Computed values

Within r2SCAN+rVV10, initially unpassivated InP(110) with nitrogen adsorbed to an areal density of 4.1 atoms/nm² (1.47 nm² cell) (remark: a rebuilt layer, which a real surface needn't reach; from a provisional projection) is found to have a mean N-P ICOHP (added N bonded to 2 P, with at least one of those over 0.6 Å above it) of -10.15 eV and a mean N-P bond order ICOBI (added N bonded to 2 P, with at least one of those over 0.6 Å above it) of 1.03.